| Crystal | Space group | System | Functional | Remark | Result |
|---|---|---|---|---|---|
| CaMgC3 | Pmn2_1 | - | DFT (r2SCAN) | - | bulk modulus K 76 GPa |
| ilmenite-type ZnTiO3 | - | C replacing O, 1 of 24 replaced | DFT (PBEsol) | - | theoretical HOMO-LUMO gap 0.596 eV |
| (0001)-oriented Mg4Pt3 surface | R-3m | slab thickness = 21.2 Å | DFT (PBEsol) | doubtful | DOS within ~0.2 eV of E_F 0.342 states/eV per atom |
| AgZn2AlSe4 | I-42m | - | PBEsol+D3(BJ) | - | hole effective mass m_h* harmonically averaged over directions 0.268 mₑ |